Simulation summary

Task: estimate the r2SCAN meta-GGA result for AuAl2 (space group Fm-3m, #225) (C1 (fluorite) structure, fully relaxed tensile deformation in the [111] direction).
Answer: interatomic distance of the most elongated Au-Al neighbor pair at 12.5% strain in tension 2.796 Å, interatomic distance of the most elongated Au-Al neighbor pair at 15% strain in tension 2.852 Å, interatomic distance of the most elongated Au-Al neighbor pair at 17.5% strain in tension 2.911 Å, interatomic distance of the most elongated Au-Al neighbor pair at 20% strain in tension 2.977 Å, interatomic distance of the most elongated Au-Al neighbor pair at 22.5% strain in tension 3.045 Å and interatomic distance of the most elongated Au-Al neighbor pair at 25% strain in tension 3.112 Å